- defect complex of an oxygen vacancy and an added chlorine atom near the a-HfO$_2$/a-In$_2$O$_3$ heterointerface, at a depth of 0.0 Å in amorphous HfO$_2$ from interface 1: r2SCAN (remark: one site in one model; a lower structure may be missing; not checked against measurements) binding energy (positive if bound) relative to a free Cl atom (Fermi level at the VBM of amorphous In2O3) 0.93 eV, binding energy (positive if bound) relative to a free Cl atom (Fermi level at mid-gap of amorphous In2O3) 1.49 eV, binding energy (positive if bound) relative to a free Cl atom (Fermi level at the CBM of amorphous In2O3) 2.05 eV
- O vacancy with added Cl near the amorphous SiO$_2$/amorphous InGaZnO$_4$ interface (model 2), at a depth of 0.5 Å in amorphous InGaZnO$_4$ from interface 2: HSE06 (remark: one site in one model; the defect moves or rebonds away from this site; a lower structure may be missing; includes a wider rearrangement of the stack; not checked against measurements) binding energy (positive if bound) relative to a free Cl atom (Fermi level at the VBM of amorphous InGaZnO4) 0.50 eV, binding energy (positive if bound) relative to a free Cl atom (Fermi level at mid-gap of amorphous InGaZnO4) 1.81 eV, binding energy (positive if bound) relative to a free Cl atom (Fermi level at the CBM of amorphous InGaZnO4) 3.12 eV
- As dangling bond (backed by one Al, one Ga and one In) with added Cl near the interface of Al2O3 on As-terminated In0.5Ga0.5As(001), 0.8 Å from interface 2 on the In$_{0.5}$Ga$_{0.5}$As side, bottom As-terminated In$_{0.5}$Ga$_{0.5}$As(001) surface in contact with Al$_2$O$_3$: HSE06 (remark: one site in one model; the defect moves or rebonds away from this site; the site was built around H, so may be tight; a lower structure may be missing; the passivant doesn't stay bonded at the defect; includes a wider rearrangement of the stack; not checked against measurements) binding energy (positive if bound) relative to a free Cl atom (Fermi level at mid-gap of In0.5Ga0.5As) 2.45 eV
- defect complex of an oxygen vacancy and an added chlorine atom near the a-HfO$_2$/a-In$_3$GaZn$_2$O$_8$ heterointerface, at a depth of 0.5 Å in amorphous In$_3$GaZn$_2$O$_8$ from interface 1: r2SCAN (remark: one site in one model; a lower structure may be missing; not checked against measurements) binding energy (positive if bound) relative to a free Cl atom (Fermi level at the VBM of amorphous In3GaZn2O8) 2.48 eV, binding energy (positive if bound) relative to a free Cl atom (Fermi level at mid-gap of amorphous In3GaZn2O8) 3.07 eV